DFT results

| Compound | Case | Method | Remark | Result |
|---|---|---|---|---|
| the aqueous cleavage of the Ge-Si bond of GeH2(SiH3)-SiH3 (a cluster model of SiGe) by water (helped by NH3) | 3 further explicit waters, etchant at 1 mol/L, direct path with no adduct | ωB97M-V/C-PCM//B3LYP-D4 | this method missed its lab check; no saddle was found, so a constrained structure stands in for it | free energy of TS1 with respect to the isolated reactants at 25 °C (Ge–O bond forming, Ge–Si bond breaking, hydrogen transfer) 161.9 kJ/mol |
| a-In–Ga–Zn–O with cation ratio In:Ga:Zn = 1:3:6 | O atom (bonded to 3 Zn; 2.76 Å from the defect) at an O vacancy holding two H (charge +2; as one H on metal and a hydroxyl; the missing O was bonded to 1 In, 1 Ga and 1 Zn; nearest metals Ga at 2.1 Å, Zn at 2.5 Å, In at 2.7 Å, Zn at 3.3 Å and Ga at 3.5 Å) | HSE06 on r2SCAN geometries | such values missed their lab check; a learned potential made the glass | C_Q(¹⁷O) 4.59 MHz |